First-principles data

When Mg6GeO8 (Fm-3m) is calculated with PBEsol, the electron effective mass is 0.36 m_0.